{"formula": "GdAu3In3", "sg": "Pmmn, No. 59", "xc": "PBE+U", "formation energy per atom [eV atom⁻¹]": -0.43}
{"formula": "Au3Cu5O4", "sg": "C2, No. 5", "xc": "DFT (r2SCAN)", "calculated band gap E_g [eV]": 0.50}
{"formula": "Cd2STe", "sg": "P3m1, No. 156", "case": "+1.5% (0001) biaxial strain", "xc": "DFT (PBEsol)", "V/N [A^3/atom]": 29.5}
{"formula": "Na6BiSbO8", "sg": "P2", "case": "-1.5% biaxial strain in the (100) plane", "xc": "DFT (PBEsol)", "V/N [A^3/atom]": 12.4}
{"formula": "Na3Fe2NiO6", "sg": "C2/m", "xc": "PBE+U", "lattice parameter along the a axis [Å]": 5.253, "lattice parameter b [Å]": 9.117, "c [Å]": 5.693, "interaxial angle β in the conventional cell [deg]": 107.9}
{"formula": "rock-salt barium monoselenide", "case": "ε_[111] = +3.6%, uniaxial", "xc": "AM05", "directional harmonic mean hole mass ⟨1/m_h*⟩⁻¹ [m₀]": 0.485, "elastic strain energy [meV/atom]": 6.137, "uniaxial stress σ (positive in tension) [GPa]": 1.605}
{"formula": "rhombohedral FeF3", "sg": "R-3c", "measured": "ordered moment 4.45 μB (rhombohedral, for Fe, neutron diffraction)", "xc": "rSCAN", "highest spin moment of any atom [μB]": 4.046}
{"formula": "HfIr2NiSi4", "sg": "Pm, No. 6", "case": "+0.8% (010) biaxial strain", "xc": "DFT (PBE)", "V/N [A^3/atom]": 14.9}
{"formula": "CdZnSe2", "sg": "P-4m2, No. 115", "xc": "DFT-LDA", "remark": "without LO-TO splitting", "ω_max(Γ) [cm-1]": 220}
{"formula": "AgCu2Al", "sg": "Imm2, No. 44", "xc": "DFT (PBE)", "remark": "doubtful: it includes the strain energy of another functional's geometry", "formation energy per atom [eV atom⁻¹]": -0.08}
{"formula": "Mn2SiMoO7", "sg": "Cm, No. 8", "xc": "PBEsol+U", "electron effective mass m* [m₀]": 2.16}
{"formula": "NbSSe", "case": "sheet, ε_biax = +3% in plane", "xc": "GFN1-xTB (tight binding)", "lowest zone-center optical phonon frequency (negative if imaginary) [cm-1]": 128.8}